Simulation summary

the reaction chain-C6* → 2 CCC* on Ru(10-15), chain-C6: a chain of bare carbon atoms by optB88-vdW//rev-vdW-DF2 (remark: not checked against measurements) → reaction energy with each species adsorbed separately -0.03 eV
dissociation step *CHC → *CH + *C on the (110) facet of IrAl terminated by both Al and Ir by RPBE//rev-vdW-DF2 (remark: not checked against measurements) → reaction energy with each species adsorbed separately 1.08 eV
cyclo[CH2CH2CH2CHCH]* + * → cyclo[CH2CH2CHCHCH]* + H* over W(110) by rev-vdW-DF2 (remark: not checked against measurements) → reaction energy with each species adsorbed separately -0.29 eV
reaction Mo((CH3)3CN)2(N(CH3)2)2* + H* → Mo((CH3)3CN)2(N(CH3)2)* + HN(CH3)2* on Mo(321) by rev-vdW-DF2 (remark: this method puts whole depositions too far uphill) → reaction energy with each species adsorbed separately -1.36 eV
a-SiO2 with an OH site density of 4.1 sites/nm², reaction [CH3O3S]* + Hf(NMe2)4 → NMe2* + [CH3O3S]Hf(NMe2)3 (Hf(NMe2)4 = tetrakis(dimethylamido)hafnium) at a full inhibitor layer of methanesulfonic acid (bound by MeSO3H + OH* → CH3SO3* + H2O; 3.4 per nm²), less one molecule per cell,, surface cell area 1.45 nm² by rev-vdW-DF2//r2SCAN+rVV10 (remark: not checked against measurements; one patch of a glass that a learned potential made; the separated products may be too high; the slab has a lower form) → reaction energy to the fully separated products, referenced to the separated reactants -0.69 eV
the reaction CHCHCHC(C)C* → CHCHCH* + CCC* on Ni/Si-terminated NiSi(111) by rev-vdW-DF2 (remark: not checked against measurements) → reaction energy with each species adsorbed separately -0.56 eV
low-k organosilicate glass (SiCOH) with a 2:3 CH3:Si ratio (Si27C18O45H54 supercell), reaction Si-CH3 + CH3OH → Si-OCH3 + CH4 of one molecule with one Si-CH3 bond, for one representative 1.83 Å Si–C bond, attacked Si coordinated by 3 O and 1 C, leaving C by 3 H and 1 Si, at 108°, 111° and 113° to the breaking bond by PBE0-D3(BJ) on r2SCAN+rVV10 geometries (remark: the same calculation in r2SCAN+rVV10 missed its lab check on reaction energies; the glass is a bond-switching model) → energy change on reaction (starting from the free gas and the empty glass, by-product lost to the gas phase, negative if energetically favoured) -1.12 eV
scission of surface-bound CH2C(O)CHNCHO into surface-bound OCHNCHCO and CH2 on Cu(111) by rev-vdW-DF2 (remark: not checked against measurements) → reaction energy with each species adsorbed separately 1.41 eV
amorphous Si3N4 with surface densities of 4.3 NH2 and 4.3 NH per nm², reaction Ru(chd)(CO)3 → RuC9H8O3(NH2)* (in which the surface's Si-N bond parts, with what it took from the surface in brackets; Ru(chd)(CO)3 = tricarbonyl(1,3-cyclohexadiene)ruthenium) at a full inhibitor layer of acetylacetone (enol) (bound by Hacac + NH2* → C5H7O2* + NH3; 3.4 per nm²), less one molecule per cell,, surface cell area 1.16 nm² by rev-vdW-DF2//r2SCAN+rVV10 (remark: not checked against measurements; its edge-sharing tetrahedra may be unusually reactive; one patch of a glass that a learned potential made; the slab has a lower form) → energy change of reaction from isolated reactants to adsorbed products 0.48 eV
cyclo[CH(SiH2)CHCHCHCH](ad) → C5H5(ad) + SiH2(ad) step on the Si termination of C49-TiSi2(021) (unit cell with a < c < b) by r2SCAN+rVV10//rev-vdW-DF2 (remark: not checked against measurements) → reaction energy with each species adsorbed separately 0.05 eV
loss of one I atom from adsorbed SiIN(CH3)2 to the surface, forming SiN(CH3)2* and I*, on Si-terminated MoSi2(112) in the tetragonal phase by optB88-vdW//rev-vdW-DF2 (remark: not checked against measurements) → reaction energy with each species adsorbed separately -0.09 eV
cyclo[C(CH2CH3)CH2CH2CH2CH]* + * → cyclo[C(CH2CH3)CH2CH2CHCH]* + H* over Ni(111) by r2SCAN+rVV10//rev-vdW-DF2 (remark: not checked against measurements) → reaction energy with each species adsorbed separately -0.19 eV